DFT results

Within DFT-PBEsol, LiYS2 [I41/amd] is found to have a B0 of 59 GPa. The (100) surface of RuNi4Al5 [C2/m] (5.9 Å film) was studied in DFT-r2SCAN, where its average nearest-neighbor distance equals 2.396 Å, its slab thickness between the outermost nuclei equals 4.673 Å and its shortest interatomic distance equals 2.304 Å. A neutral S vacancy defect in HfZrTaS6 [P312] (27-atom cell) was studied in DFT (LDA), where its mean density of states in a window of roughly ±0.4 eV centred on EF equals 0.428 states/eV per atom. Within r2SCAN+D3(BJ), Sn2SSe3 [P2/m] (remark: doubtful) is found to have a CBM effective mass of 0.56 m₀. Within DFT-r2SCAN, Ta-site Zr (site 2 of 2) in tantalum(V) nitride [Cmcm] (1 in 18) is found to have a calculated widest DOS gap near the Fermi level EF of 1.671 eV and a calculated HOMO-LUMO gap of 0.000 eV. Within r2SCAN+SOC, a (11-20)-oriented SrAs surface [P-6m2] (12.0 Å film) is found to have an electron affinity of 2.6 eV. Within DFT-r2SCAN, neutral interstitial Te in ZrPtSe2Te2 [P-3m1] (24-atom cell, from the pure elements) (remark: doubtful: it includes the strain energy of another functional's geometry) is found to have an E_f of 2.9 eV. Within DFT-PBEsol, Sc4Pt2Zn [R-3m] is found to have a mean density of states in a window of roughly ±0.4 eV centred on EF of 0.743 states/eV per atom. Within DFT-PBEsol, Co2AgCu [R-3m] is found to have a vL (polycrystal) of 5.234 km/s, a polycrystalline shear wave velocity of 2.656 km/s and a Debye temperature ΘD from the average sound velocity of 383.1 K. YCuSnS3 [Ama2] was studied in DFT (LDA), where its calculated widest DOS gap near the Fermi level EF equals 1.262 eV and its calculated HOMO-LUMO gap equals 1.262 eV. a (110)-oriented Zr5Se4 surface [I4/m] (21.9 Å film) was studied in BEEF-vdW (remark: doubtful: it includes the strain energy of another functional's geometry), where its surface energy per unit area equals 0.6 J m⁻². Li2IrI5Br [Cm] was studied in rVV10, where its volume equals 31 A^3/atom.